DFT results

antipolar orthorhombic (Pbca) ZrO2 with Si on 6.25% of the cation sites and Sn on 6.25% of the cation sites, stress-free, one quasi-random Zr28Si2Sn2O64 cell; DFT-PBEsol (remark: not checked against measurements; the monoclinic phase is strongly distorted; a more distorted form of the stress-free monoclinic phase is lower); energy relative to the monoclinic phase: 61.5 meV per formula unit
Al,P co-doped antipolar orthorhombic Pbca HfO$_2$ with 9.38% Al and 9.38% P on the cation sites, no applied stress, one SQS realization with cell contents Hf$_{26}$Al$_3$P$_3$O$_{64}$; HSE06 on r²SCAN+rVV10 geometries (remark: not checked against measurements); energy relative to the monoclinic phase: 198.6 meV per formula unit